Si4CSnGe2 (space group Cm) by MACE-MPA-0 (machine-learned potential) → VRH shear modulus G 32.67 GPa, modulus of elasticity (Hill average) 84.68 GPa, maximum phonon frequency at Γ (simulation cell) 515.2 cm⁻¹, Poisson's ratio (Voigt–Reuss–Hill average) 0.296, empirically estimated Vickers hardness 4.933 GPa, polycrystalline longitudinal sound velocity 5.263 km/s
Sr3Mg3Sn2O (space group P1) by PBEsol → polycrystalline longitudinal sound velocity 3.966 km/s, speed of sound (shear waves, polycrystal) 2.316 km/s, Debye temperature derived from elastic moduli 259.4 K
Hf6In2N (0001) surface (space group P-3m1), 10.2 Å thick layer by PET-OMAD-S (machine-learned potential) → γ_surf 1.73 J/m2
Tl2MnSiSe4 (100) surface (space group I-42m), 4.0 Å thick layer by r2SCAN (remark: not the ground state) → conduction band minimum below the vacuum level 4.71 eV